Crystal & Method & Remark & Formation energy (against Hf(s), CH4(g) and H2(g)) [eV] \\
\hline
Hf(CH₃)₂ on the mixed hafnium/nitrogen-terminated HfN (100) surface & RPBE//rev-vdW-DF2 & the same calculation in rev-vdW-DF2 missed its lab check & 1.67 \\